Simulation summary

## Sc2TiInN (space group P4/mmm)
r²SCAN results
remark: doubtful: the cell and its end members may not have kept one structure
energy of mixing from Ti3InN and Sc3InN in the Pm-3m structure: 30.67 meV/atom